Computed values

Compound & Theory & Remark & log₁₀[k$_∞$(100 °C)/(cm³ molec⁻¹ s⁻¹)] & log₁₀[k$_∞$(200 °C)/(cm³ molec⁻¹ s⁻¹)] & log₁₀[k$_∞$(300 °C)/(cm³ molec⁻¹ s⁻¹)] & log₁₀[k$_∞$(400 °C)/(cm³ molec⁻¹ s⁻¹)] \\
\hline
gas-phase silylation Hf(N(CH3)2)3Cp + SiH4 → Hf(N(CH3)2)3(SiH3) + CpH & transition-state theory with Eckart tunneling on PBE0-D3(BJ)//ωB97X-D3(BJ) & not checked against measurements & -44.5 & -37.9 & -33.6 & -30.5 \\